First-principles data

* clean (1-102) face of Al2O3 in the alpha phase, C atom (bonded to 3 H and C; one of 2 alike) of intact adsorbed acetylacetone (enol), adsorbate coverage of 0.82 per nm²: r²SCAN ΔSCF on r²SCAN+rVV10 geometries (remark: not checked against measurements; at best metastable, as a reacted form is lower) core-level C 1s binding-energy shift (relative to C bonded to 3 H and C in gaseous Hacac, a mean over 2 such atoms) 0.32 eV, initial-state part of the C 1s shift (relative to C bonded to 3 H and C in gaseous Hacac, a mean over 2 such atoms) 1.21 eV, final-state (screening) part of the C 1s shift (relative to C bonded to 3 H and C in gaseous Hacac, a mean over 2 such atoms) -0.89 eV
* Ru(0001) with 1 ML of H in fcc sites, C atom (bonded to 2 H, O and C; one of 3 alike) of intact adsorbed (3-aminopropyl)triethoxysilane, adsorbate coverage of 0.63 per nm²: RPBE ΔSCF on r²SCAN+rVV10 geometries (remark: not checked against measurements; at best metastable, as a reacted form is lower) core-level C 1s binding-energy shift (relative to C bonded to 2 H, O and C in gaseous APTES, after adding the adsorbate-free surface's work function) -0.57 eV
* α-cristobalite SiO2(101) with 4.9 single silanols per nm², C atom (in C2H6ClO3Si; bonded to 3 H and Si) of the adsorbed product of the step O-SiMe2Cl* + O3 → O-SiMeCl(OOOMe)* (earlier: SiMe2Cl2 binds at O-H and loses Cl as HCl), coverage 0.61 per nm²: HSE06 ΔSCF on r²SCAN+rVV10 geometries (remark: not checked against measurements; the product may have lower forms) core-level C 1s binding-energy shift (relative to C bonded to 3 H and Si in gaseous SiMe2Cl2) -0.39 eV
* bare monoclinic-phase HfO2 (001) substrate, C atom (in C2H6N; bonded to 3 H and N; one of 2 alike) of reacted SiH(NMe2)3 (split into C4H13N2Si (on Hf and O) and C2H6N (on Hf)), adsorbate coverage of 0.95 per nm²: r²SCAN ΔSCF on r²SCAN+rVV10 geometries (remark: not checked against measurements; the surface is metastable, as it has a lower form; other products may be lower) core-level C 1s binding-energy shift (relative to C bonded to 3 H and N in gaseous SiH(NMe2)3) -0.50 eV, initial-state part of the C 1s shift (relative to C bonded to 3 H and N in gaseous SiH(NMe2)3) 0.68 eV, final-state (screening) part of the C 1s shift (relative to C bonded to 3 H and N in gaseous SiH(NMe2)3) -1.18 eV
* amorphous Si3N4 with 4.3 NH2 and 4.3 NH per nm², C atom (in a molecule with no bond to the surface; bonded to 3 H and Si; one of 6 alike) of intact adsorbed SiMe3(NHSiMe3), coverage 0.86 per nm²: HSE06 ΔSCF on r²SCAN+rVV10 geometries (remark: not checked against measurements; one small patch, and a learned potential made the glass; the surface is metastable, as it has a lower form) core-level C 1s binding-energy shift (relative to C bonded to 3 H and Si in gaseous SiMe3(NHSiMe3)) -1.32 eV
* adsorbate-free Mo (110) facet, C atom (in C6H18N3Ti; bonded to 3 H and N; C-N 1.44 Å) of the adsorbed product of the step Ti(NMe2)4 → Ti(NMe2)3* + NMe2*, adsorbate coverage of 0.89 per nm²: PBEsol ΔSCF on r²SCAN+rVV10 geometries (remark: not checked against measurements; the product may have lower forms; the hole is probably overscreened in this small cell) core-level C 1s binding-energy shift (relative to C bonded to 3 H and N in gaseous Ti(NMe2)4, a mean over 8 such atoms, after adding the adsorbate-free surface's work function) -0.48 eV
* 4H-SiC (space group P6_3mc), pair made of silicon-site gallium and carbon-site chlorine (GaSi–ClC), 4H polytype, charge +2, on the C site with 4 Si at 1.89 Å and the Si site with 4 C at 1.89 to 1.90 Å, atom: C with 3 Si at 1.85 to 1.87 Å and 1 Ga at 1.93 Å, 1.9 Å from the defect: r²SCAN ΔSCF (remark: such values missed their lab check) core-level C 1s binding-energy shift (relative to the same site in the perfect crystal) 0.39 eV, core-level C 1s binding-energy shift (relative to the mean over C's sites in the perfect crystal) 0.41 eV, initial-state part of the C 1s shift (relative to the same site in the perfect crystal) 0.46 eV, final-state (screening) part of the C 1s shift (relative to the same site in the perfect crystal) -0.07 eV